Simulation summary

r²SCAN run on platinum zinc antimonide PtZnSb (F-43m) finished: interband ε2 (0.5 eV) = 10, interband ε2 (0.75 eV) = 18, interband ε2 (1 eV) = 15, interband ε2 (1.25 eV) = 12, interband ε2 (1.5 eV) = 11, interband ε2 (2 eV) = 9.1
r²SCAN run on FeNi9Al2 intermetallic (P4/mmm) finished: interband ε2 (3 eV) = 11, interband ε2 (5 eV) = 5.7
r2SCAN+rVV10 run on Y6InSi2Se3 (C2/m) finished: interband ε2 (0.5 eV) = 35, interband ε2 (0.75 eV) = 24, interband ε2 (1 eV) = 21, interband ε2 (1.25 eV) = 17, interband ε2 (1.5 eV) = 12, interband ε2 (2 eV) = 11
r²SCAN run on BaMg6Al2 intermetallic (P4/mmm) finished: interband ε2 (0.5 eV) = 46, interband ε2 (0.75 eV) = 37, interband ε2 (1 eV) = 31, interband ε2 (1.25 eV) = 54, interband ε2 (1.5 eV) = 36, interband ε2 (2 eV) = 21
r²SCAN run on Y5Ru2Au (I4/mcm) finished: interband ε2 (0.5 eV) = 62, interband ε2 (0.75 eV) = 43, interband ε2 (1 eV) = 39, interband ε2 (1.25 eV) = 36, interband ε2 (1.5 eV) = 33, interband ε2 (2 eV) = 24
r²SCAN run on Sc2MgCu intermetallic (P4/mmm) finished: interband ε2 (0.5 eV) = 66, interband ε2 (0.75 eV) = 47, interband ε2 (1 eV) = 33, interband ε2 (1.25 eV) = 23, interband ε2 (1.5 eV) = 18, interband ε2 (2 eV) = 13
r²SCAN run on ordered Y3CTe0.5S1.5 (C2/m) finished: interband ε2 (3 eV) = 5.5, interband ε2 (5 eV) = 7.2
r²SCAN run on BaSrCuGe3 (Fmmm) finished: interband ε2 (0.5 eV) = 14, interband ε2 (0.75 eV) = 18, interband ε2 (1 eV) = 17, interband ε2 (1.25 eV) = 15, interband ε2 (1.5 eV) = 14, interband ε2 (2 eV) = 17
r2SCAN+U+rVV10 run on KCrBrCl2 (P4/mmm) finished: interband ε2 (0.5 eV) = 4.9, interband ε2 (0.75 eV) = 4.3, interband ε2 (1 eV) = 5.7, interband ε2 (1.25 eV) = 1.7, interband ε2 (1.5 eV) = 0.50, interband ε2 (2 eV) = 0.12
r²SCAN run on Ni2Cu3Zn3 intermetallic (P-62m) finished: interband ε2 (0.5 eV) = 78, interband ε2 (0.75 eV) = 38, interband ε2 (1 eV) = 26, interband ε2 (1.25 eV) = 23, interband ε2 (1.5 eV) = 16, interband ε2 (2 eV) = 13
r²SCAN run on ordered LaMg0.5Zn1.5Au2 (P-4m2) finished: interband ε2 (3 eV) = 8.1, interband ε2 (5 eV) = 7.6
r²SCAN run on SrMg5Al2 intermetallic (Immm) finished: interband ε2 (3 eV) = 9.6, interband ε2 (5 eV) = 1.6
r²SCAN run on Sr2Cu4BiSb3 (P-4m2) finished: interband ε2 (3 eV) = 16, interband ε2 (5 eV) = 6.6
r²SCAN run on NaAu4Ga2 (P21/c) finished: interband ε2 (3 eV) = 9.5, interband ε2 (5 eV) = 4.3
r²SCAN run on Sr2Zn2Al intermetallic (Immm) finished: interband ε2 (3 eV) = 6.5, interband ε2 (5 eV) = 4.1
r²SCAN run on Ba2LaAg3O6 (P4/mmm) finished: interband ε2 (3 eV) = 0.99, interband ε2 (5 eV) = 2.3